compound & symmetry & system & theory & remark & result \\
\hline
ThIr2Si2 & P4/nmm & +3% biaxial strain in the (001) plane, other dimensions held & DFT (PBEsol) & - & density of states within about 0.2 eV of the Fermi energy 0.531 states/eV per atom; strain energy E$_{s}$ 40.54 meV per atom; average in-plane stress (tensile positive) 11.77 GPa \\
famatinite Cu$_{3}$SbS$_{4}$ & - & biaxially strained by +1.5% in the (001) plane & DFT (PBEsol) & doubtful & density of states within about 0.2 eV of the Fermi energy 0.261 states/eV per atom \\
AgAlSn & I4mm & - & DFT (PBEsol) & doubtful & density of states within about 0.2 eV of the Fermi energy 0.451 states/eV per atom; mean magnitude of the group velocity on the Fermi surface 10.03 10⁵ m/s \\
Cd$_{2}$Sb$_{2}$O$_{5}$ & P$\bar{3}$m1 & - & r²SCAN+rVV10 & doubtful & density of states within about 0.2 eV of the Fermi energy 0.049 states/eV per atom \\
Pd$_{2}$CoAl & P3m1 & at 2.5 gigapascals & DFT (PBEsol) & - & density of states within about 0.2 eV of the Fermi energy 0.890 states/eV per atom; mean magnitude of the group velocity on the Fermi surface 2.976 10⁵ m/s; spin polarisation in the vicinity of the Fermi level -46.45 %; largest local magnetic moment (spin contribution) 1.364 μ_B \\
Hf2SSe2Te & P3m1 & on the lattice of Mo2SSe2Te & rSCAN & - & density of states within about 0.2 eV of the Fermi energy 0.557 states/eV per atom \\
NiAs-type titanium monosulfide & - & -1% [0001] uniaxial strain & DFT (PBEsol) & - & density of states within about 0.2 eV of the Fermi energy 0.644 states/eV per atom; mean magnitude of the group velocity on the Fermi surface 2.762 10⁵ m/s \\
barium disilicide & R$\bar{3}$m & constrained to the CaSi$_{2}$ lattice & DFT (r2SCAN) & doubtful: the cells may differ in a second way, such as a distortion that only some of them made, so their differences needn't come from the stated change & density of states within about 0.2 eV of the Fermi energy 0.227 states/eV per atom \\
C40 HfSn$_{2}$ & - & under biaxial strain of +2.4% in the (0001) plane, other dimensions fixed & r²SCAN+SOC & - & density of states within about 0.2 eV of the Fermi energy 0.414 states/eV per atom; average in-plane stress (tensile positive) 5.036 GPa \\
tetragonal tungsten disilicide & I4/mmm & - & DFT (PBE) & - & density of states within about 0.2 eV of the Fermi energy 0.092 states/eV per atom \\
PdAl & Pm-3m & on the lattice of NiAl & DFT (r2SCAN) & - & density of states within about 0.2 eV of the Fermi energy 0.266 states/eV per atom; mean magnitude of the group velocity on the Fermi surface 11.46 10⁵ m/s \\
Zn2NF & R3m & - & DFT (PBEsol) & - & density of states within about 0.2 eV of the Fermi energy 0.160 states/eV per atom; mean magnitude of the group velocity on the Fermi surface 2.616 10⁵ m/s \\